r2SCAN predicts that Ni$_3$AgAl$_4$ intermetallic in P4/mmm, No. 123 has a density of states within about 0.4 eV of the Fermi energy of 0.345 states/eV per atom.